Simulation summary

At the DD-RSH-CAM level, beryllium at the tantalum position in B-Ta2O5 (C2/c, No. 15) (remark: this charge state isn't settled) shows a shortest Be–O separation, defect charge -3 of 1.52 Å and a Be off-site displacement, q = -3 of 0.94 Å.

At the DD-RSH-CAM level, beryllium at the aluminum position in alpha-Al2O3 (R-3c, No. 167) (remark: this charge state isn't settled) shows a shortest Be–O separation, defect charge -1 of 1.61 Å and a Be off-site displacement, q = -1 of 0.68 Å.

According to DFT (r2SCAN), beryllium at the tin position in rutile SnO2 (remark: this charge state isn't settled) has a shortest Be–O separation, defect charge +2 of 1.57 Å, a Be off-site displacement, q = +2 of 0.80 Å, a shortest Be–O separation, defect charge +1 of 1.62 Å, a Be off-site displacement, q = +1 of 0.73 Å, a shortest Be–O separation, defect charge -1 of 1.62 Å and a Be off-site displacement, q = -1 of 0.79 Å.

According to DD-RSH-CAM, beryllium at the indium position in ZnInGaO4 (R3m, No. 160) has a shortest Be–O separation, defect charge +3 of 1.61 Å, a Be off-site displacement, q = +3 of 0.80 Å, a shortest Be–O separation, defect charge +2 of 1.63 Å, a Be off-site displacement, q = +2 of 0.67 Å, a shortest Be–O separation, defect charge +1 of 1.67 Å and a Be off-site displacement, q = +1 of 0.64 Å.

According to hybrid DFT (HSE06), beryllium at the gallium position in monoclinic Ga2O3 (on the 4i site with 4 O neighbours at a mean 1.85 Å) has a shortest Be–O separation, defect charge +3 of 1.59 Å, a Be off-site displacement, q = +3 of 1.68 Å, a shortest Be–O separation, defect charge +2 of 1.54 Å, a Be off-site displacement, q = +2 of 0.43 Å, a shortest Be–O separation, defect charge +1 of 1.57 Å and a Be off-site displacement, q = +1 of 0.40 Å.

According to hybrid DFT (HSE06), beryllium at the zirconium position in polar orthorhombic ZrO2 (remark: this charge state isn't settled) has a shortest Be–O separation, defect charge +3 of 1.64 Å, a Be off-site displacement, q = +3 of 0.88 Å, a shortest Be–O separation, defect charge +2 of 1.69 Å, a Be off-site displacement, q = +2 of 0.75 Å, a shortest Be–O separation, defect charge +1 of 1.59 Å and a Be off-site displacement, q = +1 of 1.01 Å.